First-principles data

r²SCAN predicts that a (101) slab of orthorhombic Ca₂Au₃As (Fmmm) has an E_surf of 0.78 J m⁻².
r²SCAN gives a (101) slab of tetragonal Ba₂MgSi₂O₇ (P-42₁m) an E_surf of 0.94 J m⁻².
r²SCAN predicts that a (010) slab of orthorhombic La₂GaSe (Cmcm) has an E_surf of 0.57 J m⁻².
r2SCAN+rVV10 gives a (11-20) slab of hexagonal Rh₃Cu₂Sb (P-62m) an E_surf of 1.95 J m⁻².
r2SCAN+rVV10 predicts that the (010) surface of NiOsSb4 (P2/m) has an E_surf of 0.96 J m⁻².
r²SCAN predicts that a (21-30) slab of hexagonal SrSn₃O₄ (P-62c) has an E_surf of 0.46 J m⁻².
r²SCAN gives a (001) slab of orthorhombic Nd₃Ni₂Ga₃ (Cmcm) (non-spin-polarized) an E_surf of 1.00 J m⁻².
r2SCAN+rVV10 predicts that a (10-13) slab of trigonal La₂GdO₃ (P-3m1) has an E_surf of 1.24 J m⁻².
r2SCAN+D4 gives a (40-1) slab of monoclinic ordered Sb₂Te₁.₅Se₁.₅ (Cm) an E_surf of 0.27 J m⁻².
r²SCAN gives a (112) slab of tetragonal Ba₂CuIrO₆ (I4/m) an E_surf of 0.89 J m⁻².
r2SCAN+rVV10 gives a (110) slab of cubic AgCdSb (F-43m) an E_surf of 0.70 J m⁻².
r²SCAN gives the (130) surface of LaGeBi (Cmcm) an E_surf of 0.71 J m⁻².
r²SCAN gives a (001) slab of tetragonal KYCu₂O₄ (P4/mmm) an E_surf of 0.55 J m⁻².
r²SCAN gives a (111) slab of cubic Pd₅S₈ (F-43m) an E_surf of 0.57 J m⁻².
r2SCAN+rVV10 predicts that a (110) slab of gamma TiAl has an E_surf of 1.88 J m⁻².
r²SCAN gives a (10-14) slab of rhombohedral KBa₃Pt₈ (R3m) an E_surf of 1.02 J m⁻².
r2SCAN+rVV10 gives a (10-10) slab of hexagonal Gd₃Mg₃In₂Pb (P-62m) an E_surf of 1.11 J m⁻².
r²SCAN gives a (01-12) slab of trigonal LaScNiP₂ (P-3m1) (non-spin-polarized) an E_surf of 1.31 J m⁻².
r²SCAN predicts that a (0001) slab of trigonal ordered Hf₀.₅Zr₁.₅N (P-3m1) has an E_surf of 2.01 J m⁻².
r²SCAN predicts that the (001) surface of RbTi2OSe2 (P4/mmm) has an E_surf of 0.30 J m⁻².
r2SCAN+rVV10 gives a (20-21) slab of trigonal TlSnTe₂ (P-3m1) (remark: perhaps lowered by a distortion) an E_surf of 0.39 J m⁻².
r2SCAN+rVV10 gives a (110) slab of cubic LiMgPdGa (F-43m) an E_surf of 1.22 J m⁻².
r²SCAN gives the (010) surface of CaTi2SnO6 (Pmn21) an E_surf of 0.80 J m⁻².
r2SCAN+rVV10 predicts that a (100) slab of cubic Ti₂C has an E_surf of 2.29 J m⁻².